Computed values

Sr3PbMgO6 (R-3c), no spin by r2SCAN -> formation energy -2.4 eV/atom
Ti5TaC3 (C2/m), (010) surface by r2SCAN -> work function 3.4 eV
Ti$_2$SiN(10$\bar{1}$0) surface (#194), slab: large by BEEF-vdW, on RPBE's structures -> adsorption energy of H by BEEF-vdW -0.08 eV, adsorption energy of S by BEEF-vdW -1.93 eV, adsorption energy of H less that of S by BEEF-vdW 1.85 eV
chalcopyrite LiGaTe2 (I-42d) by the study of doping limits (r2SCAN, against HSE06's band edges) -> n-type doping limit below the conduction-band bottom 0.85 eV, p-type doping limit above the valence-band top 0.18 eV
MgCd$_7$O$_8$ (#225) by HSE06 -> magnetic moment 0.0 μB/atom
Ca2Ni7 (R-3m) by r2SCAN -> shear modulus 59 GPa, Young's modulus 153 GPa
ZnPbSb2 (I-42d) by r2SCAN+rVV10 -> volume 32 Å³/atom
Na$_3$Os$_4$O$_{12}$ (#204) by r2SCAN -> calculated band gap 0.0 eV
Ca$_3$InP$_3$(100) surface (#62) by r2SCAN -> surface energy 0.6 J/m2
Ag$_{16}$Ga$_{15}$AsTe$_8$S$_{24}$ (#1) by r2SCANh -> calculated band gap with spin-orbit coupling 1.85 eV, density 5.09 g/cm³, energy above competing phases 46 meV/atom
CdInSbTe (Pmm2) by r2SCAN+rVV10 -> formation energy -0.3 eV/atom
NaZnP (#129) by r2SCAN -> magnetic moment 0.0 μB/atom
Sn$_5$Se$_7$ (#11) by r2SCAN -> formation energy -0.4 eV/atom
YSi$_3$ (#139), Se interstitial (Se$_\text{i}$) by r2SCAN -> volume that one added Se atom takes up 33.0 Å³, change of the cell's net moment with one Se atom added 0.00 μB
CaIn$_5$O$_8$ (#212) by r2SCAN -> bulk modulus 145 GPa
orthorhombic PtSi (#62) by r2SCAN+rVV10 -> density 12.39 g/cm³, energy above competing phases -38 meV/atom, cohesive energy 6.15 eV/atom, states at Fermi level 0.22 per eV per atom [expt.: density = 12.4 g/cm³ (MnP type)]